Si(110)/SiO$_{2}$/HfO$_{2}$ stack, O atom (bonded to 1 H at 0.98 Å and 2 Si at 1.73 to 1.86 Å; bonded to the added H; 0.8 Å into the amorphous SiO2 from the Si/SiO2 interface at the channel's lower face) at interstitial H (charge +1; 1.5 Å into the amorphous SiO2 from the Si/SiO2 interface at the channel's lower face) in a stack by r²SCAN ΔSCF on HSE06 geometries (remark: atoms' shifts narrowly missed their lab check; one small model of the interface) => O 1s XPS peak shift on the binding-energy scale, measured from the mean position inside the defect-free amorphous SiO$_{2}$ covering the top of the channel 2.34 eV
amorphous In-Ga-Zn oxide (In:Ga:Zn = 2:3:1), Ga atom (with a share of the trapped electrons; neighbours O at 1.81, 1.91 and 1.95 Å; nearest metal In at 2.57 Å; 3.46 Å from the defect) at interstitial H (charge -1; as a hydroxyl; nearest metals Ga at 2.3 Å, Zn at 2.5 Å, Zn at 2.8 Å, Ga at 2.9 Å and In at 2.9 Å) by HSE06 ΔSCF on r²SCAN geometries (remark: not checked against measurements; a learned potential made the glass; it may ionize in a larger cell; metals trap two of the electrons, and in HSE06 such forms are almost never as stable as charge +1; without the cell's charged background, about 0.2 eV higher per unit of positive charge) => ΔBE(Ga 2p) relative to the Ga mean in the defect-free film -1.00 eV
gas-phase reaction GeH$_{4}$ + CH$_{3}$CH(CH$_{3}$)OH → GeH$_{3}$OCH(CH$_{3}$)$_{2}$ + H$_{2}$ by transition-state theory with Eckart tunneling on CCSD(T)//ωB97X-D3(BJ) (remark: the same calculation in ωB97M-V missed its lab check on rates; its basis overbinds saddles with such heavy atoms, so the barrier is probably too low) => decadic logarithm of the reaction rate constant in cm³ per molecule per second at 100 °C in the high-pressure limit -38.8, decadic logarithm of the reaction rate constant in cm³ per molecule per second at 200 °C in the high-pressure limit -33.5, decadic logarithm of the reaction rate constant in cm³ per molecule per second at 300 °C in the high-pressure limit -30.0, decadic logarithm of the reaction rate constant in cm³ per molecule per second at 400 °C in the high-pressure limit -27.5
Ge(100)-(2×1), with one OH and one H on each dimer, and every OH on the same side of the row, reaction O-H* + SiCl4 → O-SiCl3* + HCl (first ligand exchange), 1.28 nm² cell by ωB97M-V//r²SCAN+rVV10 with a CCSD(T) cluster correction (remark: r2SCAN+rVV10 missed its lab check on barriers) => E$_{act}$, greatest rise from an energy minimum to a first-order saddle point 0.32 eV, transition-state energy relative to the separated reactants -0.14 eV, E$_{a}$,rev (largest minimum-to-saddle rise) 0.97 eV, effective energy barrier including the desorption step (largest climb from any state to any later state) 0.37 eV
aqueous [CeF2(H2O)6]²⁺ + e⁻ = [CeF2(H2O)6]⁺ by ωB97M-V/SMD//B3LYP-D4 with 12 explicit outer waters (remark: the method's mean absolute error on like measurements is 0.19 V) => E⁰ vs. standard hydrogen electrode 1.69 V
sixfold-coordinated site on the α-AlF$_{3}$ (01$\bar{1}$2) surface, ligand transfer F* + TiCl4 → Cl* + TiFCl3, which hands Cl to a top Al atom (originally bonded to 6 F; already with 1 Cl in place of as many F), surface unit cell of 1.92 nm² by r²SCAN+rVV10 (remark: the ligand ends on another atom) => zero-point contribution to the reaction energy with reactants and products both at infinite separation -0.01 eV
short-circuited V(001)/PbZr$_{0.5}$Ti$_{0.5}$O$_{3}$(001)/V(001) capacitor with a tetragonal P4mm film, 16 cation planes thick, ending in (Zr,Ti)O2 below and PbO above, ordered alloy, bcc V strained to fit the film, single domain, polarized away from the top interface, at the interface that the polarization points toward by r²SCAN+rVV10 (remark: not checked against measurements; the electrode is strained by up to 5.3%; an interface reacted) => density of atomic contacts across the interface between film-side Zr and electrode-side V 15.7 per nm², shortest Zr(film)–V(electrode) distance 2.79 angstrom, interatomic distance averaged over Zr(film)···V(electrode) contacts 2.89 angstrom
baddeleyite-type HfO$_{2}$, Ti at the Hf position next to Zr at the Hf position, charge -2, spin 1, about C1 symmetry, nucleus: Zr with 7 O at 1.96 to 2.31 Å, part of the defect, 3.91 Å from the atom with the most spin by PBEsol on HSE06 geometries (remark: hardly checked against measurements for such a metal; the isotropic part is numerically unsure by about 3 MHz; the isotropic part lacks core polarization) => isotropic hyperfine parameter a for zirconium-91 3.10 MHz